rhombohedral MoMn₃Te₈ (No. 166); r2SCAN+rVV10; density of electronic states g(E) within roughly 0.4 eV on either side of the Fermi level 0.402 states/eV per atom; spin polarization P close to the Fermi level 63.68 %; maximum local spin moment 3.698 Bohr magnetons
ZrSnPt3Se10 (P3m1); rVV10; density of electronic states g(E) within roughly 0.4 eV on either side of the Fermi level 0.225 states/eV per atom
tetragonal MgMnCoPt (No. 111), -1% biaxial strain in the (100) plane; DFT-r2SCAN; density of electronic states g(E) within roughly 0.4 eV on either side of the Fermi level 0.624 states/eV per atom; spin polarization P close to the Fermi level -37.57 %; maximum local spin moment 3.727 Bohr magnetons; total energy per atom referenced to zero strain 1.074 meV per atom; half-trace of the in-plane stress tensor (compression negative) -1.133 GPa
cubic Mn₃FeIr₁₂ (No. 229); N12; density of electronic states g(E) within roughly 0.4 eV on either side of the Fermi level 1.147 states/eV per atom; spin polarization P close to the Fermi level 18.50 %; maximum local spin moment 2.285 Bohr magnetons
monoclinic La₄BiAs₂Te (No. 10); DFT-r2SCAN; density of electronic states g(E) within roughly 0.4 eV on either side of the Fermi level 0.327 states/eV per atom
cubic ordered RuSi₀.₅Ge₀.₅ (No. 225); rev-vdW-DF2; density of electronic states g(E) within roughly 0.4 eV on either side of the Fermi level 0.214 states/eV per atom
hexagonal ZrMn₆GaSn₅ (No. 187); optB88-vdW; density of electronic states g(E) within roughly 0.4 eV on either side of the Fermi level 0.726 states/eV per atom; spin polarization P close to the Fermi level -17.89 %; maximum local spin moment 2.439 Bohr magnetons
FeAs3O7 (C2221); AM05 (remark: not the ground state); density of electronic states g(E) within roughly 0.4 eV on either side of the Fermi level 0.340 states/eV per atom; spin polarization P close to the Fermi level -13.44 %; maximum local spin moment 1.518 Bohr magnetons